Q: What does HSE06 give for the Te_{O} defect in baddeleyite (ZrO2) (charge +1, spin 1/2, on the O site with 3 Zr at a mean 2.09 Å, about C1 symmetry, nucleus: Te with 2 O at 2.40 to 2.64 Å and 4 Zr at 2.60 to 2.96 Å, part of the defect and with the most spin) (remark: this charge is never the stable one; the isotropic part lacks core polarization; in a test radical the isotropic part was over 25% off the all-electron value)?
A: The isotropic hyperfine constant a_iso of tellurium-125 is -184 MHz and the anisotropic ¹²⁵Te hyperfine constant b (A∥ = a + 2b) is -700 MHz.